{"formula": "GaTe", "case": "ultrathin sheet, bilayer, parallel stacking, Te over Te", "xc": "r²SCAN", "ionisation energy [eV]": 5.28}
{"formula": "ordered GaSe0.5S0.5", "case": "ultrathin sheet, 2L, parallel, top-layer S over bottom-layer Se", "xc": "PBE+D3(BJ)", "remark": "doubtful", "ionisation energy [eV]": 5.52}
{"formula": "Bi2Se3", "case": "ultrathin sheet, 180°-twisted bilayer, Se-on-Bi stacking", "xc": "HSE06", "ionisation energy [eV]": 5.90}
{"formula": "NiBr2", "case": "ultrathin sheet, bilayer, one layer rotated by 180°, Br directly above Br", "xc": "PBE+D3(BJ)", "ionisation energy [eV]": 5.90}
{"formula": "GaSe", "case": "ultrathin sheet", "xc": "r2SCAN+D3(BJ)", "ionisation energy [eV]": 6.14}
{"formula": "SnS2", "case": "ultrathin sheet, bilayer, parallel stacking, S over S", "xc": "HSE06@PBE", "ionisation energy [eV]": 7.30}
{"formula": "BiSbSe2Te", "case": "ultrathin sheet", "xc": "PBE+D3(BJ)", "ionisation energy [eV]": 5.56}
{"formula": "WS2", "case": "ultrathin sheet, bilayer, one layer rotated by 180°, S directly above S", "xc": "rev-vdW-DF2", "ionisation energy [eV]": 5.75}